Computed values

RPBE//r2SCAN+rVV10 gives the reaction NH2* + H* → NH3(g) (recombinative desorption) at two neighbouring top atoms (Ga-NH2 and Ga-H) on otherwise H-covered GaN(0001), with one Al atom in the nearest like top site that isn't bonded to the site (H on three top atoms in four, 1.05 nm² cell) (remark: not checked against measurements; the surface rearranged as it relaxed) a reaction energy ΔE_r to the isolated products of 2.04 eV, a pre-desorption reaction energy (to adsorbed products) of 0.82 eV and a desorption energy E_des (gaseous product) of 1.22 eV.
transition-state theory on rev-vdW-DF2//r2SCAN+rVV10 gives the reaction N-H* + AlEt3 → N-AlEt2* + C2H6 (AlEt3 = triethylaluminium) on a-Si₃N₄ with 4.3 NH₂/nm² and 4.3 NH/nm² (cell footprint 1.16 nm², gas pressure set to 10 Pa) (remark: this method missed its lab check on sticking probabilities; its edge-sharing tetrahedra may be unusually reactive; one patch of a glass that a learned potential made; the slab has a lower form) an Arrhenius activation energy referenced to the adsorbed state at 250 °C of 0.85 eV, a log10 of the surface reaction rate constant relative to the adsorbed state, k in s⁻¹, T = 250 °C of 4.1, a log10 of the backward rate constant (s⁻¹) at 250 °C of 1.8 and a log10 of the fraction of impinging molecules that react at 250 °C of -0.9.
DFT-r2SCAN gives P on O's site in alpha-quartz SiO2 (space group P3221) (in its lowest form at each charge) (remark: the spin is unsure; the supercell may bias an open shell's anisotropy; not checked against measurements) a lowest eigenvalue of the elastic dipole tensor in charge state +1, with the Fermi level at the VBM (positive for lattice expansion) of -0.7 eV, a middle eigenvalue of the elastic dipole tensor, charge state +1, E_F at the valence band maximum (positive for lattice expansion) of 2.7 eV and a largest principal value of the elastic dipole tensor in charge state +1 with the Fermi level at the VBM (positive for lattice expansion) of 12.2 eV.
r2SCAN+rVV10 predicts that (Ca, Ti)-codoped w-AlN with Ca on 25% and Ti on 25% of cation sites (fully relaxed, single Al₂₄Ca₁₂Ti₁₂N₄₈ SQS) has a V per cation of 24.63 Å^3, an axial ratio c/a of 1.535 and a u_avg (wurtzite internal parameter) of 0.3945.